First-principles data

Formula  Space group  Case  Functional  Surface energy γ [J m-2]
In₂ZrF₆(001) slab  C2/m  In-terminated, with 2 F beneath  r²SCAN+rVV10  0.12
Co2PdNb4Se12  C2/m  (40-1) surface, ending in half a plane of Se over Se (out of PdSe2), Se, Co, Nb, Nb, Se, 2 Se, Se, PdSe (out of PdSe2), Se, half a plane of Se and Se  r²SCAN+rVV10  0.29
Sc4Ir7Ge6  Im-3m  (100) surface, ending in half a plane of Sc4Ir2 over Ge  DFT (r2SCAN)  2.14
olivine Tm₂ZnS₄(100) slab  -  Tm-terminated, with 2 S beneath  DFT (r2SCAN)  0.85
Sr₅Ta₄O₁₅(101̄0) slab  P3̄c1  O-terminated, with Sr₂TaO₂ beneath  DFT (r2SCAN)  1.24
CuFeO(PO4)  Pnma  (001) surface, ending in 2 O over Fe  r²SCAN+U  0.70
Sr₄As₂O(103) slab  I4/mmm  terminated by half a plane of Sr, with As beneath  r²SCAN+rVV10  0.87
Cu₂InGaTe₄(001) slab  I4̄2m  terminated by half a plane of Cu, with 2 Te beneath  r²SCAN+rVV10  0.44
MgCd₂O₃(100) slab  Cmc2₁  Cd-terminated, with O beneath  DFT (r2SCAN)  1.03
Dy2CdS4  Fd-3m  (110) surface, ending in half a plane of Dy over S  r²SCAN+rVV10  1.09
GdH2  Fm-3m  (100) surface, ending in half a plane of Gd over 2 H  DFT (r2SCAN)  1.80
Sr₃Ir₂C(131) slab  C2/c  Sr₃Ir₂C-terminated, with Sr₃Ir₂C beneath  DFT (r2SCAN)  0.79